Computed values

rev-vdW-DF2 gives the reaction H2* → 2 H* on Al-terminated θ-CuAl2(001) precovered with 15.7 Al per nm² (1.46 nm² surface supercell) (remark: this method missed its lab check on clean surfaces' barriers; a stray imaginary mode, so a lower structure may lie near; the surface itself rearranges) an activation barrier from the adsorbed reactant of 0.72 eV.